Calculated properties

## FeIn2SbO7 (space group No. 74)
r2SCAN+U results
largest sphere-integrated spin magnetisation: 4.02 Bohr magnetons
average spin splitting within 1 eV below the valence band maximum: 0.031 eV
average spin splitting within 1 eV above the conduction band minimum: 0.034 eV
relative energy of the lowest-lying non-altermagnetic spin structure (lowest altermagnet taken as zero): 3.0 meV per magnetic atom

## CrMn2InN (space group P4/mmm)
r2SCAN meta-GGA results
largest sphere-integrated spin magnetisation: 3.20 Bohr magnetons